Calculated properties

a mean-field microkinetic model on rev-vdW-DF2 (worse than guessing on published processes) gives Ir growth on Ir(211) by thermal ALD with sequential exposures to Ir(hexafluoroacetylacetonate)(CO)₂ and O₃ (doses: 10 Pa for 2 s then 100 Pa for 10 s, with 5 s purges, hfac: hexafluoroacetylacetonate) (remark: this model missed its lab check; every site acts as a step edge in the model; the precursor already loosens a ligand as it lands; the model has no sink for the precursor's carbon, so any that stays limits growth; no sign that the precursor is stable; crowding rests on a rough rule; saturation is unsure, as dense layers rebuild the surface; the precursor may go on decomposing, so the real window may end far lower; the film may be impure; near this end, the outcome rests on a by-product's vapour pressure, which is very unsure) a high-temperature end of the ALD window for a scan from 50 to 400 °C of 375 °C.

a mean-field microkinetic model on RPBE//rev-vdW-DF2 (worse than guessing on published processes) predicts that thermal ALD of Mo on Mo(111) from MoCp(CO)2(NO), then O3 (doses: 10 Pa for 2 s then 100 Pa for 10 s, with 5 s purges) (remark: this model missed its lab check; the growth of metal is probably false, as such processes give oxides; the precursor already loosens a ligand as it lands; the model has no sink for the precursor's carbon, so any that stays limits growth; no sign that the precursor is stable; saturation is unsure, as dense layers rebuild the surface) has a high-temperature end of the ALD window for a scan from 50 to 400 °C of 400 °C.

a mean-field microkinetic model on r2SCAN+rVV10//rev-vdW-DF2 (worse than guessing on published processes) predicts that thermal ALD of Rh on Rh(100) from Rh(MeCp)(chd), then O₂, then H₂ (doses: 10 Pa for 2 s then 100 Pa for 10 s then 100 Pa for 10 s, with 5 s purges, chd: 1,3-cyclohexadiene) (remark: this model missed its lab check; the model has no sink for the precursor's carbon, so any that stays limits growth; no sign that the precursor is stable; saturation is unsure, as dense layers rebuild the surface; the window has gaps) has a high-temperature end of the ALD window for a scan from 50 to 400 °C of 400 °C.

a mean-field microkinetic model on r2SCAN+rVV10//rev-vdW-DF2 (worse than guessing on published processes) predicts that thermal ALD of Ru on Ru(10-11) from Ru(dmpd)2, then HCOOH (doses: 10 Pa for 2 s then 100 Pa for 10 s, with 5 s purges, dmpd: 2,4-dimethylpentadienyl) (remark: this model missed its lab check; the model has no sink for the precursor's carbon, so any that stays limits growth; no sign that the precursor is stable) has a high-temperature end of the ALD window for a scan from 50 to 400 °C of 400 °C.

a mean-field microkinetic model on r2SCAN+rVV10//rev-vdW-DF2 (worse than guessing on published processes) gives thermal (non-plasma) ALD of Cu onto Cu(111) with sequential Cu(hfac)2 and SiH(CH₃)₃ exposures, Cu(hfac)2 first (doses: 10 Pa for 2 s then 100 Pa for 10 s, with 5 s purges, hfac: hexafluoroacetylacetonate) (remark: this model missed its lab check; the precursor already loosens a ligand as it lands; the model has no sink for the precursor's carbon, so any that stays limits growth; no sign that the precursor is stable) a high-temperature end of the ALD window for a scan from 50 to 400 °C of 75 °C.